## Ne–Cd pair (neutral atoms, isolated), lowest electronic state found, spin-unrestricted
scalar-relativistic r²SCAN results
expectation value of S² (3 Å apart): 0.00

## gaseous ZrBr2, name: zirconium dibromide
ωB97M-V//ωB97X-D3(BJ) results
remark: not a one-electron transition, so may not be a spectrum's first strong band
Zr 4d share of the orbital emptied by vertical ionization: 92 %
share of the orbital emptied by vertical ionization that lies outside the free atoms' occupied shells: 6 %
root-mean-square radius of the orbital emptied by vertical ionization: 1.3 Å

## Fe-doped polar orthorhombic HfO$_{2}$ (Pca2₁) with Fe on 6.25% of cation sites and charge-compensating vacancies on 1.56% of O sites, stress-free, one quasi-random Hf30Fe2O63 cell
PBEsol results
remark: not checked against measurements
mean optical permittivity: 5.32

## gas-phase dissociative electron attachment e⁻ + InHEt2 → InHEt⁻ + C2H5
PBE0-D3(BJ)//ωB97X-D3(BJ) results
remark: not checked against measurements
thermochemical threshold energy at 0 K: 1.11 eV

## tetragonal Os$_{2}$LuSi$_{2}$ [I4/mmm, tetragonal], (101) top surface, current along [010], single crystal with fully diffuse surfaces
r²SCAN + a Boltzmann size-effect model results
remark: not checked against measurements; its bulk resistivity comes from a calculation that missed its lab check
square-wire resistivity at 295 K (5 nm wide): 50.0 μΩ cm
square-wire resistivity at 295 K (10 nm wide): 35.4 μΩ cm
square-wire resistivity at 295 K (20 nm wide): 28.0 μΩ cm

## fully H-covered 4H-SiC(0001) with one adatom on each top Si site, reaction Si-H* + MoOCl4 → Si-MoOCl3* + HCl, 0.98 nm² cell
rev-vdW-DF2//r²SCAN+rVV10 results
remark: not checked against measurements; a structure isn't fully relaxed; on the hexagonally stacked one of this polytype's two terraces; the product isn't quite the equation's
reaction energy (from the separated reactants to the adsorbed products): 1.64 eV

## zinc(II) oxide, N$_{O}$-H$_{i}$ pair, charge +1, spin 1/2, about Cs symmetry, nucleus: Zn with 3 O at 1.96 to 1.98 Å and 1 N at 1.98 Å, 1.98 Å from the atom with the most spin, mean of 2 alike
HSE06 results
remark: the isotropic part lacks core polarization
principal ⁶⁷Zn hyperfine value (smallest in size): -19.3 MHz
principal ⁶⁷Zn hyperfine value (middle in size): -19.6 MHz
principal ⁶⁷Zn hyperfine value (largest in size): -25.7 MHz

## otherwise H-covered Si(001)-2×1 with rebonded SB steps, reaction Si3H8(g) → SiH(SiH3)2* + H* (dissociative adsorption) at the two atoms of the upper terrace's last dimer (bare Si and bare Si), 4.73 nm² cell
r²SCAN+rVV10 results
length of the new Si-Si bond in the product: 2.36 Å
length of the new H-Si bond in the product: 1.49 Å

## the reaction Al(N(CH3)2)Cl* → Al(N(CH3)2)* + Cl* on Al/Sc-terminated Al3Sc(111)
rev-vdW-DF2 results
Al-Cl distance in the transition state (breaking bond): 3.15 Å
magnitude of the transition state's imaginary frequency (rigid slab): 60 cm-1
net Bader charge on the adsorbate in the transition state: -0.61 e
zero-point correction to the forward barrier: -0.03 eV

## gas-phase dissociative electron attachment e⁻ + TaEtCl → TaCl⁻ + C2H5
CCSD(T)//ωB97X-D3(BJ) results
remark: not checked against measurements; a ground state's spin is unsure; spin-contaminated
thermochemical threshold energy at 0 K: 1.99 eV

## hydroxylated m-ZrO$_{2}$($\bar{1}$11) with 4.5 bridging OH/nm², MoO2Cl2 adsorbed on a full inhibitor layer of bis(dimethylamino)dimethylsilane (bound by SiMe2(NMe2)2 + H* → SiC4H12N* + C2H7N; 2.3 per nm²), 1.33 nm² cell
optB88-vdW//r²SCAN+rVV10 results
remark: not checked against measurements; the reference layer relaxed to a lower form
molecular adsorption energy (negative if bound): -0.43 eV

## InGaZnO$_{4}$ in the amorphous state, O atom (neighbours Ga at 1.81 Å (which has 3 O), Zn at 2.01 Å (4 O), In at 2.11 Å (5 O); 4.11 Å from the defect) at an O vacancy holding one H (charge 0; as H on metal; the missing O was bonded to 1 Ga and 2 Zn; nearest metals Zn at 1.9 Å, Ga at 1.9 Å, Zn at 2.2 Å, Ga at 2.8 Å and Zn at 2.9 Å)
LAK on r²SCAN geometries results
remark: a learned potential made the glass; the structure isn't a minimum in HSE06; this form is never the stable one in HSE06
net s spin on the atom (in its PAW sphere): 0.005 electrons
net p spin on the atom (in its PAW sphere): 0.070 electrons

## a-Si$_{3}$N$_{4}$ surface bearing 4.3 NH$_{2}$ groups and 4.3 NH groups per nm², reaction N-H* + MoO2Cl2 → N-MoO2Cl* + HCl at a full inhibitor layer of butylamine (bound by BuNH2 → C4H11N*; 1.7 per nm²), less one molecule per cell,, 1.16 nm² cell
rev-vdW-DF2//r²SCAN+rVV10 results
remark: not checked against measurements; from a constrained structure, not a true saddle; its edge-sharing tetrahedra may be unusually reactive; one patch of a glass that a learned potential made; the products lie above the transition state; the slab has a lower form
transition-state energy (relative to the separated reactants): -0.93 eV

## surface reaction NH$_{2}$N_ads → NH$_{2}$_ads + N_ads on single-crystal Ru(10$\bar{1}$1)
harmonic transition-state theory on rev-vdW-DF2 results
remark: this method missed its lab check on barriers
log10 of the forward rate constant in s⁻¹ (200 °C): 7.0
log10 of the forward rate constant in s⁻¹ (300 °C): 7.9
log10 of the forward rate constant in s⁻¹ (400 °C): 8.6
log10 of the backward rate constant in s⁻¹ (300 °C, per site at unit coverages): -7.2

## PO adsorbed on the Rh (211) facet
rev-vdW-DF2 results
shortest bond from adsorbate O to surface Rh: 2.35 Å
shortest bond from adsorbate P to surface Rh: 2.33 Å
O-P bond length within the adsorbate: 1.54 Å

## rutile cell of 8 TiO$_{2}$ formula units with 2 Ti replaced with Ga and 2 H inserted interstitially, lowest arrangement found, stress-free, space group P1, the ideal rutile cell's axes a ≤ b
PBEsol on r²SCAN+rVV10 geometries results
remark: not checked against measurements
mean Born effective charge of O along a: -2.57 e
mean Born effective charge of O along b: -2.61 e
mean Born effective charge of O along c: -3.08 e
mean Born effective charge of H along a: 0.86 e
mean Born effective charge of H along b: 0.58 e
mean Born effective charge of H along c: 0.39 e

## m-HfO$_{2}$ (P21/c), clamped to the polar phase's (011) plane at +3% biaxial strain, in its own lowest orientation
LDA results
remark: not checked against measurements
energy relative to the polar Pca21 film: -26.8 meV per formula unit

## [Ge(OH)$_{5}$]⁻ + C$_{2}$H$_{4}$O$_{2}$ = [Ge(C$_{2}$H$_{3}$O$_{2}$)(OH)$_{4}$]⁻ + H$_{2}$O (aqueous), ligand, in any protonation state: acetate
DLPNO-CCSD(T)/CBS//B3LYP-D4 plus ωB97M-V/SMD solvation with no outer waters results
remark: not checked against measurements, and ωB97M-V/SMD's mean absolute error on binding constants is 8.1 log units
log10 of the equilibrium constant at 25 °C: 5.5

## a free-standing (101) film of 6 cation layers cut from rutile (P42/mnm) GeO2, 2×1 cell, with 1 NH3 taken up on each face per 46 Å² cell
r²SCAN+rVV10 results
remark: not checked against measurements; sensitive to the arrangement of H
magnitude of the difference between its faces' vacuum levels: 0.00 eV
change in ionisation energy from the bare film (from the bulk band edge, mean of both faces): -1.67 eV

## the gas-phase reaction AlCl2(hfac) → AlCl2 + hfac, hfac: hexafluoroacetylacetonato
ωB97M-V//PBE0-D3(BJ) results
remark: not checked against measurements
bond dissociation enthalpy at 298 K: 577.7 kJ/mol
Gibbs energy of reaction at 298 K and 1 bar: 512 kJ/mol
Gibbs energy of reaction at 500 K and 1 bar: 465 kJ/mol
Gibbs energy of reaction at 700 K and 1 bar: 419 kJ/mol

## the gas-phase dissociation AcOEt⁻ (in loosely held pieces) → OAc⁻ + C2H5, parent molecule: ethyl acetate
ωB97M-V//ωB97X-D3(BJ) results
remark: not checked against measurements; the ion is at best metastable
dissociation energy at 0 K: 0.24 eV

## anatase-type TiO$_{2}$, (101) film at +0.5% biaxial strain, space group C2/m, the ideal anatase cell's axes
PBEsol results
remark: not checked against measurements
lattice constant a: 3.758 Å
lattice constant b: 3.789 Å
lattice constant c: 9.586 Å
volume per formula unit: 34.12 Å³
largest deviation of a cell angle from 90°: 0.4 degrees

## amorphous Ta$_{2}$O$_{5}$ surface with an OH density of 4.7 nm⁻², reaction C3H9OSi* + H* → C3H10OSi at a full inhibitor layer of (dimethylamino)trimethylsilane (bound by SiMe3(NMe2) + H* → SiC3H9* + C2H7N; 3.9 per nm²), 1.27 nm² cell
transition-state theory on optB88-vdW//r²SCAN+rVV10 results
remark: r2SCAN+rVV10 missed its lab check on layers' densities and losses; one patch of a glass that a learned potential made; the loss may only thin the layer; the slab has a lower form
log10 of the net rate per site in s⁻¹, ignoring competing reactions (150 °C): 0.5
log10 of the net rate per site in s⁻¹, ignoring competing reactions (250 °C): 2.8
log10 of the net rate per site in s⁻¹, ignoring competing reactions (350 °C): 4.4
log10 of the net rate per site in s⁻¹, ignoring competing reactions (450 °C): 5.6

## substitutional P on the Si site at the coherent C54 TiSi$_{2}$(001)/O-terminated α-quartz SiO$_{2}$(0001) interface, substituting for Si 1.3 Å from the interface plane, one solute atom per 0.59 nm², matched at 1:1 surface cells, rotated by 0.1°, SiO2 strained by -2.9% and -3.4%, with a the shortest axis and c the longest
r2SCAN results
remark: not checked against measurements; an idealized interface, with no sites tried inside the SiO2
segregation energy from a substitutional site in bulk TiSi2 (negative if bound): 0.04 eV

## gaseous CH3C(CH2)NC(CH3)NC(CH3)CH3
PBE0-D3(BJ) results
dipole moment: 3.20 D
HOMO energy: -6.13 eV
theoretical HOMO-LUMO gap: 5.71 eV
zero-point energy: 543.3 kJ/mol
standard entropy at 298 K: 452 J/(mol K)

## tetragonal AgZr$_{2}$ [I4/mmm, tetragonal], r2SCAN structure
PBEsol + Boltzmann transport with a constant mean free path results
remark: the same calculation in r2SCAN missed its lab check; the mean Hall coefficient's sign depends on the scattering that is assumed
ordinary weak-field Hall coefficient at 295 K (negative if electron-like) (field along a): -0.791 ×10⁻¹⁰ m³/C
ordinary weak-field Hall coefficient at 295 K (negative if electron-like) (field along c): -2.93 ×10⁻¹⁰ m³/C
ordinary weak-field Hall coefficient at 295 K (negative if electron-like) (averaged over directions): -1.50 ×10⁻¹⁰ m³/C

## reaction Rh(CH3C(O)CC(CH3)O)(acac)* → Rh(acac)* + CH3C(O)CC(CH3)O* on Al/Rh-terminated RhAl(110), acac: acetylacetonate
rev-vdW-DF2 results
remark: this method puts whole depositions too far uphill
reaction energy (each species adsorbed separately): -0.26 eV

## BAs [F-43m], in tension along [110], other stresses relaxed
r2SCAN results
transverse strain (perpendicular to the load and to [001], at 30% tensile strain): -0.2 %

## orthorhombic PdSr$_{2}$ [Pnma, orthorhombic], r2SCAN structure, axes b < a < c
LAK results
product ρλ of resistivity and mean free path (constant mean free path, along a): 42.0 ×10⁻¹⁶ Ω m²
product ρλ of resistivity and mean free path (constant mean free path, along b): 50.2 ×10⁻¹⁶ Ω m²
product ρλ of resistivity and mean free path (constant mean free path, along c): 35.2 ×10⁻¹⁶ Ω m²
product ρλ of resistivity and mean free path (constant mean free path, from the conductivity's mean over directions): 41.6 ×10⁻¹⁶ Ω m²

## first intermediate in the aqueous cleavage of the Si-N bond of Si(NH2)(OH)2-NH2 (a cluster model of silicon nitride) by water, 3 further explicit waters, in pure water, associative path; at this point: adduct
B3LYP-D4/C-PCM results
Si-N distance (bond to the leaving group): 1.984 Å

## the aqueous cleavage of the Si-N bond of Si(OH)3-NH2 (a cluster model of silicon nitride) by water, 6 further explicit waters, in pure water, associative path
LC-ωPBE-D3(BJ)/SMD//B3LYP-D4 results
remark: this method missed its lab check
Gibbs energy of the product complex relative to the separated reactants (25 °C): -37.0 kJ/mol

## W on Ga's site with added F near the interface of amorphous Al2O3 on amorphous InGaZnO4, 6.7 Å into the amorphous InGaZnO4 from interface 1
r2SCAN results
remark: one site in one model; includes a wider rearrangement of the stack; not checked against measurements
binding energy (positive if bound) relative to a free F atom (Fermi level at the VBM of amorphous InGaZnO4): 2.69 eV
binding energy (positive if bound) relative to a free F atom (Fermi level at mid-gap of amorphous InGaZnO4): 3.44 eV
binding energy (positive if bound) relative to a free F atom (Fermi level at the CBM of amorphous InGaZnO4): 4.20 eV